DFT results

polar dissociation of an isolated TaFCl$_3$ molecule to TaCl$_3$⁺ and F⁻ by electron impact
functional: r2SCAN-D4//ωB97X-D3(BJ)
remark: not checked against measurements
thermochemical threshold energy at 0 K: 10.16 eV

gaseous Ti(vinyl)Cl3, name: trichloro(vinyl)titanium
functional: binary-encounter-Bethe (BEB) theory on Hartree-Fock orbitals with an ωB97M-V threshold
remark: not checked against measurements; Hartree-Fock's electronic state may differ from DFT's
total electron-impact ionization cross section at 12 eV: 0.188 Å²
total electron-impact ionization cross section at 15 eV: 1.63 Å²
total electron-impact ionization cross section at 20 eV: 5.59 Å²
total electron-impact ionization cross section at 30 eV: 10.9 Å²
total electron-impact ionization cross section at 50 eV: 15.4 Å²
total electron-impact ionization cross section at 70 eV: 16.3 Å²

gas-phase reaction AlMeCl2(PMe3) → AlMeCl2 + PMe3
functional: r2SCAN-D4//PBE0-D3(BJ)
remark: this method missed its lab check
bond dissociation enthalpy at 298 K: 131.1 kJ/mol

Ti(N(CH3)2)2Cp(NH) adsorbed on N/Ti-terminated TiN(100)
functional: rev-vdW-DF2
remark: this method missed its lab check; some starts fell apart, so it may be short-lived
formation energy (against Ti(s), CH4(g), NH3(g) and H2(g)): 5.46 eV

gas-phase reaction Ru(C2H5)Cp(CO)2 → RuCp(CO)2 + C2H5
functional: a collision-limit estimate on ωB97M-V//PBE0-D3(BJ) with Lindemann falloff
remark: not checked against measurements
log10 of an upper bound on the rate constant in s⁻¹ (300 °C, in 100 Pa of N2): 0.3

dissociative attachment of a free electron to GeF(OH) (gas phase, products Ge(OH)⁻ and F)
functional: B2GP-PLYP-D3(BJ)//ωB97X-D3(BJ)
remark: not checked against measurements
thermochemical threshold energy at 0 K: 5.11 eV

AlMe2Cl adsorbed on fluorinated β-Ga2O3(010), with 2.9 terminal F and 8.7 bridging F per nm², coverage 0.73 per nm², reacted: split into AlCH3 (on F and O), CH3 (on Ga) and Cl (on Ga), 1 Al-C and 1 Al-Cl bonds opened
functional: HSE06-D3//r2SCAN+rVV10
remark: not checked against measurements; counts from the monomer, though the vapour can be largely dimers; the surface is metastable, as it has a lower form; other products may be lower
reactive adsorption energy from the gas (negative if exothermic): -3.45 eV

diamond-cubic Ge (Fd-3m), Ca on Ge's site, charge -2, Ca relaxed off the site, like an interstitial beside a vacancy, no free-carrier scattering
functional: r2SCAN + T-matrix and Boltzmann transport
remark: this method missed its lab check on dopants that give free carriers
lattice thermal conductivity at 300 K (1e17 defects/cm³): 60.2 W/(m K)
lattice thermal conductivity at 300 K (1e18 defects/cm³): 58.4 W/(m K)
lattice thermal conductivity at 300 K (1e19 defects/cm³): 47.8 W/(m K)
lattice thermal conductivity at 300 K (1e20 defects/cm³): 24.4 W/(m K)

chlorine-passivated Si(100)-2×1 surface with one chlorine atom on each dimer atom, etch step (*Si)2(*SiCl)SiCl + Br2(g) → (*Si)2SiBrCl + *SiBrCl (Br2 breaking the Si-Si dimer bond), 1.18 nm² supercell
functional: r2SCAN+rVV10
zero-point correction to the activation barrier (from the adsorbed state): -0.01 eV
zero-point correction to the transition-state energy (relative to the separated reactants): 0.00 eV
zero-point correction to the adsorption energy before reaction: 0.01 eV

otherwise clean InP(001)-2×4 with mixed dimers, reaction C2H5* + H* → C2H6(g) (recombinative desorption) at the two atoms of one dimer (In-C2H5 and P-H), 2.77 nm² cell
functional: r2SCAN+rVV10
remark: the surface rearranged as it relaxed
C-H distance at the transition state (a bond that the reaction forms): 1.59 Å
In-C distance at the transition state (a bond that the reaction breaks): 2.40 Å
P-H distance at the transition state (a bond that the reaction breaks): 1.66 Å
lower bound on the transition state's imaginary frequency: 1174 cm-1

molybdenum disilicide (No. 139), O$_{i}$ center
functional: r2SCAN
remark: not checked against measurements
formation energy relative to that of O's most stable site (extreme Mo-rich limit, where a native defect costs no energy): 1.33 eV
formation energy relative to that of O's most stable site (extreme Si-rich limit, where a native defect costs no energy): 3.41 eV
formation energy relative to that of O's most stable site (chemical potentials midway between their two extremes): 0.46 eV

the reaction Mo(CH2CHCH2)Cp(CO)2* + O* → Mo(CH2CHCH2)(CO)2* + cyclo[CH(O)CHCHCHCH]* on Mo(110)
functional: r2SCAN+rVV10//rev-vdW-DF2
remark: the same calculation in rev-vdW-DF2 missed its lab check; the saddle is only one stage's, and another may be higher; DFT didn't follow the whole path
activation barrier from the separately adsorbed reactants: 3.66 eV

4H-SiC(0001) with a monolayer of H (one on each outermost Si atom), etch step (*C)3SiF + HF(g) → (*C)2SiF2 + *CH (HF breaking the Si-C back bond), 0.98 nm² supercell
functional: r2SCAN+rVV10
remark: this method missed its lab check on barriers; on the hexagonally stacked one of this polytype's two terraces
activation barrier (from the adsorbed state): 2.53 eV
transition-state energy (relative to the separated reactants): 2.28 eV
reverse barrier: 1.53 eV

amorphous multicomponent oxide with In, Ga and Zn cations in a mole ratio of 3:1:2, Ga atom (neighbours O at 1.87, 1.90, 1.93, 1.95 and 2.11 Å; nearest metal Zn at 3.03 Å), non-defective cell, melt-quench realization 1
functional: r2SCAN ΔSCF
remark: not checked against measurements; a learned potential made the glass
core-level Ga 2p binding-energy shift (relative to its element's mean in the defect-free film): -0.22 eV

freestanding (101)-oriented Hf$_{0.5}$Zr$_{0.5}$O$_2$ thin film 6 cation layers thick, cut from the ferroelectric orthorhombic Pca2_1 phase, polarization along c, alternating Hf and Zr planes, 1×2 supercell, 1 O²⁻ moved from the negative to the positive surface per 74 Å² cell
functional: HSE06 on r2SCAN+rVV10 geometries
remark: not checked against measurements
surface energy (mean of both faces): 1.66 J/m2
energy relative to the bulk monoclinic (P21/c) phase: 702.0 meV per cation
energy of the crystal that it was cut from relative to the bulk monoclinic (P21/c) phase: 66.5 meV per cation
energy change from the bare film (per pair of charges put on the faces, negative if favorable): -0.388 eV
vacuum level at the polarization's positive face minus that at its negative face: 0.65 eV
change in ionisation energy from the bare film (from the bulk band edge, mean of both faces): -0.21 eV

NaCl-type MgO with 1 Be substituted for Mg per 16 formula units, (111) film at +2% biaxial strain, space group Cm, pseudocubic axes a ≤ b ≤ c
functional: LDA
remark: not checked against measurements
lattice constant a: 4.191 Å
lattice constant b: 4.194 Å
lattice constant c: 4.194 Å
volume per formula unit: 18.42 Å³
largest deviation of a cell angle from 90°: 1.2 degrees